Computed values

At the DFT (r2SCAN) level, mercuric cyanamide (R3̄m) shows an effective mass of electrons of 0.49 m₀.
At the DFT (PBEsol) level, Al₂CuCo₂ (I4mm) shows an E_f of -0.4 eV per atom.